Calculated properties

According to PBEsol, Ni2FeMn (Pmmm) ([001]–[010] shear strain: +3.38%) has a magnetic moment of 0.00 μB per atom. According to PBE, Ni5PdMn2 (Pmmm) has a magnetic moment of 1.20 μB per atom.